Simulation summary

Zn2BiVO6 [P-1, #2], Ti_Bi center, substitution level 1/4 / r²SCAN / ΔE_sub -3.43 eV
Rh7Al [Fm-3m, #225], Au_Rh center (next to 2 Al and 10 Rh), substitution level 1/28 / OFR2 (remark: doubtful: it includes the strain energy of another functional's geometry) / ΔE_sub 0.59 eV
TaPd2 [Immm, #71], Pb_Ta center, substitution level 1/9 / PBEsol / ΔE_sub 1.69 eV
Sc3CoGa3Ge2 [P31m, #157], Al_Ge center, substitution level 1/6 / PBEsol / ΔE_sub 0.82 eV
Cr [Pm-3n], Mg substituting for Cr (14-fold site), 1 in 32 / r²SCAN+rVV10 / ΔE_sub 2.61 eV
TiAl2 [Cmmm], Zr substituting for Ti, 1 in 12 / r²SCAN / ΔE_sub -0.08 eV
Tl2Au4S3 [Pmmn, #59], Ni_Au center (site 2 of 2), substitution level 1/16 / r²SCAN / ΔE_sub 0.61 eV
Mg3RhIn3 [P63/mmc, #194], Zn_In center, substitution level 1/12 / WC (remark: doubtful: it includes the strain energy of another functional's geometry) / ΔE_sub 0.35 eV
TiMoC [R3m], S substituting for C (site 2 of 2), 1 in 8 / SevenNet-0 (machine-learned potential) / ΔE_sub 0.49 eV
Ge6SSe3Te2 [P1], Bi substituting for Te (site 2 of 2), 1 in 8 / MS0 (remark: doubtful: it includes the strain energy of another functional's geometry) / ΔE_sub 1.14 eV
rutile NiF2 [P42/mnm], O substituting for F, 1 in 16 / r²SCAN+rVV10 (remark: doubtful: the run may have ended in a false, metastable or unconverged electronic or spin state) / ΔE_sub 2.69 eV
MgZn7S5Se3 [Cm], As substituting for S (site 3 of 5), 1 in 10 / LDA (remark: doubtful: it includes the strain energy of another functional's geometry) / ΔE_sub 2.47 eV
cubic SrTiO3 [Pm-3m], W substituting for Ti, 1 in 8 / TM / ΔE_sub 3.97 eV
CdSe [Fm-3m, #225], Zr_Cd center, substitution level 1/27 / HSE06 / ΔE_sub -2.09 eV
Nb4AlSiC2 [P-6m2, #187], Ge_Si center, substitution level 1/4 / BEEF-vdW (remark: doubtful: it includes the strain energy of another functional's geometry) / ΔE_sub 0.21 eV
LiNbO3-type ZnTiO3 [R3c, #161], Pt_Zn center, substitution level 1/8 / r²SCAN+rVV10+SOC / ΔE_sub 4.44 eV
SrMg2Pd [Cmcm, #63], Ca_Sr center, substitution level 1/8 / r²SCAN / ΔE_sub -0.03 eV
Mg2B [C2/m], P substituting for B, 1 in 18 / LDA (remark: doubtful: it includes the strain energy of another functional's geometry) / ΔE_sub -0.14 eV
Ta2RuCo5 [Cmmm, #65], Nb_Ta center, substitution level 1/8 / PBEsol / ΔE_sub 0.26 eV
Y3SeS2 [P-3m1, #164], Sc_Y center (next to 6 S), substitution level 1/12 / r²SCAN+SOC / ΔE_sub 0.51 eV
chalcopyrite MgSiAs2 [I-42d], Rh substituting for Mg, 1 in 16 / r²SCAN+rVV10 (remark: doubtful: it includes the strain energy of another functional's geometry) / ΔE_sub 2.31 eV
Ta3Mo2 [R-3m, #166], Zr_Ta center (next to 7 Mo and 7 Ta), substitution level 1/21 / PET-MAD-S 1.6 (machine-learned potential) / ΔE_sub 0.44 eV
YPdZnGe2 [I-4m2, #119], Cu_Pd center, substitution level 1/5 / LDA (remark: doubtful: it includes the strain energy of another functional's geometry) / ΔE_sub 1.06 eV
Hf6GeAs2 [P31m, #157], Ti_Hf center (12-fold site), substitution level 1/18 / PBEsol / ΔE_sub -0.28 eV